Task: estimate the DFT (PBEsol) result for B-Nb2O5 (C2/c).
Answer: conduction-band effective mass 1.21 m0
In experiments on Nb2O5 (phase not stated), the electron mass is 3 m_e (density-of-states).

Q: What does GLLB-SC give for a two-dimensional crystal of FeOCl-type HfNCl (2 layers)?
A: The conduction-band effective mass is 0.47 m0.

Task: estimate the DFT (PBEsol) result for monoclinic ordered Sc0.6Al0.4N (C2/m).
Answer: conduction-band effective mass 0.30 m0

Task: estimate the DFT-LDA result for trigonal In3GaSe2S2 (P3m1).
Answer: conduction-band effective mass 0.09 m0